[r2SCAN meta-GGA] non-crystalline In–Ga–Zn oxide with [In]:[Ga]:[Zn] = 2:3:1, O atom (bonded to 1 In and 2 Ga; 3.47 Å from the defect) at an O vacancy (charge +2; the missing O was bonded to 1 In and 2 Ga; nearest metals Ga at 1.9 Å, Ga at 2.3 Å, In at 2.5 Å, In at 3.0 Å and Ga at 3.2 Å) (remark: not checked against measurements; a learned potential made the glass; without the cell's charged background, about 0.2 eV higher per unit of positive charge; with the core hole its sign may differ): initial-state O 1s binding energy relative to the average for oxygen in the defect-free film = 0.00 eV, initial-state chemical shift of the O 1s XPS binding energy from the same atom's defect-free value = 0.38 eV